## monoclinic SrAsBr [P2₁/m]
HSE06 results
calculated least direct gap: 0.67 eV

## YHgTlPb [P42/mmc]
r2SCAN results
magnetic moment: 0.00 μB per atom

## LiNbO3-type ZnTiO₃ [R3c], temperature: 300
r2SCAN results
lattice thermal conductivity in its best direction at 300 K by the Boltzmann equation in r2SCAN: 5.63 W/(m K)
lattice thermal conductivity in its worst direction at 300 K by the Boltzmann equation in r2SCAN: 5.07 W/(m K)
ratio of the best direction's lattice thermal conductivity to the worst's at 300 K by the Boltzmann equation in r2SCAN: 1.11
mean lattice thermal conductivity with one isotope of each element at 300 K by the Boltzmann equation in r2SCAN: 5.30 W/(m K)
mean width of the phonons, as a share of their frequency, at 300 K by the Boltzmann equation in r2SCAN: 3.4 %
share of the lattice thermal conductivity that is tunnelling between modes at 300 K by the Boltzmann equation in r2SCAN: 11 %

## monoclinic GaAlSnO₅ [C2/m]
HSE06 results
calculated band gap: 4.59 eV